Computed values

When CsCl-type CoSi(1 1 0) surface (No. 221) is calculated with r2SCAN meta-GGA, the surface formation energy is 1.02 J/m².
When SrPb₃₁Se₃₂ (No. 221) (treated as non-magnetic) is calculated with r2SCAN+rVV10, the calculated density is 8.09 g/cc and the energy of cohesion is 3.61 eV/atom.
When Ca₃ZnV₄(PO₄)₈ (No. 12) is calculated with r2SCAN+U, the volume is 11.7 Å3/atom.
When ScW(PO₄)₃ (No. 148) is calculated with r2SCAN meta-GGA, the calculated density is 3.55 g/cc, the decomposition energy ΔEd (compound minus competing phases) is 0 meV atom⁻¹ and the energy of cohesion is 5.91 eV/atom.
When Ca₄InN (No. 63) is calculated with r2SCAN+rVV10, the calculated density is 3.04 g/cc, the decomposition energy ΔEd (compound minus competing phases) is 13 meV atom⁻¹, the energy of cohesion is 3.43 eV/atom and the DOS at EF is 0.35 per eV per atom.
When Zr₃RuO(0 0 1) surface (No. 63) is calculated with r2SCAN meta-GGA, the surface formation energy is 1.74 J/m².
We ran the study of a defect (r2SCAN+rVV10, against HSE06's band edges) on the Coᵢ defect in beta-GaS and found that its defect formation energy at mid-gap under the most favorable growth conditions is 1.39 eV and its midgap interstitial formation energy E_form relative to the elemental phase is 1.39 eV.
When K₂Ti₃O₇ (No. 11) is calculated with r2SCAN meta-GGA, the volume is 13.3 Å3/atom.
We ran r2SCAN+rVV10 on Sc₄AsS₂ (No. 63) and found that its bulk modulus B is 100 GPa.
We ran r2SCAN meta-GGA on melilite-type Gd₂Be₂GeO₇ and found that its net magnetization is 0.00 μB per atom.
We ran r2SCAN meta-GGA on NaAg₃HfS₄ (No. 215) and found that its shear modulus μ is 13 GPa and its Young's modulus is 34 GPa.
When BiAs (No. 160) is calculated with r2SCAN+rVV10, the bulk modulus B is 46 GPa.